Within DFT-HSE06, a carbon-on-arsenic substitution in zinc-blende aluminum arsenide is found to have a total magnetic moment in charge state -1 of 0 μB. Within DFT-r2SCAN, a (100)-oriented surface of hafnium cobalt germanide HfCoGe (Pnma, #62) (terminated by 2 Hf over Co and, on the other side, terminated by Co over Ge) is found to have an average surface energy of 2.31 J/m2 and a mean surface stress (fxx + fyy)/2 (tension positive) of 1.8 N/m.